ZrMo2C (space group Cmmm) by PBEsol -> energy of formation -0.23 eV/atom
GaAl3P2Sb2 (space group R3m) by N12 -> lowest optical phonon at the zone centre (negative if imaginary) 44.83 cm⁻¹
Hg3ZnS2Te2 (space group Amm2) by HSE06 -> energy of formation -0.34 eV/atom
HfMo2O8 (space group P-3m1), -2.4% biaxial strain in the (0001) plane by vdW-DF2 -> energy relative to the unstrained cell 7.518 meV/atom, mean in-plane stress, positive in tension -2.913 GPa
CuIr$_{3}$ (space group Cmmm) by HSE06 -> volume 13.6 Å³/atom
Cs2ThBr2Cl3I (space group Fmm2) by r2SCAN -> energy of formation -2.28 eV/atom
LiCaZrAu (space group F-43m) by PET-OMAD-S+D3(BJ) (machine-learned potential) -> volume 19.5 Å³/atom
Ga$_{3}$Ge$_{2}$Mg$_{3}$Pt (space group P$\bar{6}$2m) by HSE06 -> density of states within about 0.2 eV of the Fermi level 0.143 states/eV per atom
BPt$_{2}$ (space group Fm$\bar{3}$m) by rSCAN (remark: doubtful: it includes the strain energy of another functional's geometry) -> energy relative to the Pnnm structure 53.38 meV/atom
AlAs$_{5}$GaIn$_{3}$ (space group Cm) by PBEsol -> bulk modulus 61 GPa
NbW$_{2}$ (space group Fd$\bar{3}$m) by PBEsol -> calculated band gap 0.00 eV
TiZr2Pt (space group Ama2) by PBEsol -> density of states within about 0.2 eV of the Fermi level 1.157 states/eV per atom, shear modulus (Hill average) 49.27 GPa, Young's modulus (Hill average) 133.2 GPa, Poisson's ratio (Hill average) 0.352, longitudinal speed of sound in a polycrystal 4.716 km/s, transverse speed of sound in a polycrystal 2.253 km/s
AlMo$_{3}$V$_{6}$Zn$_{2}$ (space group Immm) by PBEsol -> mean distance from Zn to its 8 nearest neighbours 2.603 Å
Li2In (space group Cmcm) by HSE12 -> calculated band gap 0.00 eV
MgZnZr$_{2}$ (space group P4mm) by MACE-MPA-0 (machine-learned potential) -> volume 20.6 Å³/atom
Al$_{2}$As$_{3}$BiIn$_{2}$ (space group Pmm2) by PBEsol -> elastic Debye temperature 244.0 K
FeHfNb (space group Imma) by PET-OMat-S (machine-learned potential) -> shear modulus (Hill average) 58.37 GPa, Young's modulus (Hill average) 157.2 GPa, Poisson's ratio (Hill average) 0.347, longitudinal speed of sound in a polycrystal 4.819 km/s, transverse speed of sound in a polycrystal 2.334 km/s, elastic Debye temperature 304.3 K
NbS$_{8}$SnWZr (space group P$\bar{1}$) by PBEsol -> energy of formation -0.89 eV/atom
Ga3Al2As4Sb (space group Cm) by HISS -> calculated band gap 1.94 eV
O$_{6}$Pb$_{2}$SiTi (space group P4/mmm) by PBEsol+U -> volume 11.2 Å³/atom
rutile O$_{2}$Sn (space group P4$_{2}$/mnm), (100) biaxial strain, ε$_{∥}$ = +2%, ε$_{⊥}$ = 0 by r2SCAN -> calculated band gap 1.26 eV; vs lab value: unstrained O2Sn (rutile, P42/mnm): band gap 3.7 eV (0 K)
InLa$_{2}$Te (space group Cmcm) by r2SCAN -> lowest optical phonon at the zone centre (negative if imaginary) 35.92 cm⁻¹
Hf2TiRh3Ni2B (space group Amm2) by HSE06 -> energy of formation -0.89 eV/atom
In2GaAlSb4 (space group Cm) by r²SCAN+D3(BJ) -> hole mass (harmonic mean over directions) 0.069 m_e
Cl$_{4}$MgNaRb (space group I4mm) by rSCAN -> volume 26.6 Å³/atom
CH$_{4}$ (space group C2/c), at a pressure of 8 GPa by non-SCC DFTB+LJ (tight binding) -> calculated band gap 19.65 eV
InGa3Al2As6 (space group Pmm2) by PET-OMAD-S (machine-learned potential) -> volume 23.7 Å³/atom
AsB$_{4}$NP$_{2}$ (space group Pm) by r2SCAN (remark: doubtful) -> mean electron mass 0.50 m_e
LuCuSe2 (space group Pnma) by r2SCAN -> volume 22.4 Å³/atom
GaIrLiNb (space group F$\bar{4}$3m) by RPA@r²SCAN -> energy of formation -0.62 eV/atom
Ba$_{2}$GeMg$_{3}$ (space group R$\bar{3}$m) by HSE06 -> volume 30.1 Å³/atom
NaLi2SeCl (space group I4mm) by LDA -> volume 20.5 Å³/atom